Within HSE12s, the neutral niobium vacancy (VNb) (3-fold site) in orthorhombic Nb$_5$B$_2$As (space group Fmmm) (32-site supercell) is found to have an average DOS within approximately ±0.4 eV of the Fermi level of 0.300 states/eV per atom.

Within DFT-r2SCAN, rhombohedral Sr$_2$RuRhO$_6$ (space group R$\bar{3}$) is found to have a maximum local spin moment of 1.609 μ_B.

hexagonal TaRh$_3$(0001) surface (space group P6$_3$/mmc) (19.9 Å thin film) was studied in DFT-PBEsol, where its work function equals 5.08 eV.

Within DFT-HSE06, hexagonal FrMnBr$_3$(10$\bar{1}$0) surface (space group P6$_3$/mmc) (19.8 Å thin film) (remark: not the ground state) is found to have a valence band maximum below the vacuum level of 5.87 eV.